gaseous Si(SiMe3)Cl3, name: trichloro(trimethylsilyl)silane; G0W0@ωB97X-D3(BJ)//ωB97X-D3(BJ) (remark: not checked against measurements); binding energy of occupied level 12 (counted from the highest, with levels of like energy grouped) 22.4 eV; binding energy of occupied level 13 (counted from the highest, with levels of like energy grouped) 23.3 eV; binding energy of occupied level 14 (counted from the highest, with levels of like energy grouped) 25.1 eV; binding energy of occupied level 15 (counted from the highest, with levels of like energy grouped) 26.1 eV